Task: estimate the r2SCAN meta-GGA result for TiTa₂W₃ intermetallic [P4/mmm].
Answer: per-atom electron population of the occupied Ti(3d) states 2.9, mean energy of the filled titanium 3d states measured from the Fermi level -1.33 eV, per-atom electron population of the occupied Ta(5d) states 4.0, mean energy of the filled tantalum 5d states measured from the Fermi level -2.16 eV, per-atom electron population of the occupied W(5d) states 5.0 and mean energy of the filled tungsten 5d states measured from the Fermi level -1.91 eV

Task: estimate the r2SCAN+rVV10 result for copper(II) phosphinate [P2₁/c].
Answer: per-atom electron population of the occupied Cu(3d) states 9.2, normalized first moment of the occupied Cu 3d projected density of states about the VBM -1.67 eV, per-atom electron population of the occupied H(1s) states 1.0, normalized first moment of the occupied H 1s projected density of states about the VBM -4.91 eV, per-atom electron population of the occupied P(3p) states 1.9 and normalized first moment of the occupied P 3p projected density of states about the VBM -5.76 eV